First-principles data

HSE gives tin on the gallium site with added hydrogen near the interface of a-SiO₂ on a-InGaZnO₄ (0.2 angstroms inside the InGaZnO₄ (amorphous) from interface 1) (remark: one site in one model; not checked against measurements) an Eb(H) referenced to H interstitial 6.0 Å inside a-InGaZnO₄, bound > 0, EF = EV of a-InGaZnO₄ of -0.22 eV, a binding energy relative to interstitial H 6.0 Å into amorphous InGaZnO₄, bound positive, midgap Fermi level of amorphous InGaZnO₄ of -0.22 eV and an Eb (positive if bound) vs. interstitial H 6.0 Å into amorphous InGaZnO₄, EF at the conduction band minimum of amorphous InGaZnO₄ of -0.22 eV.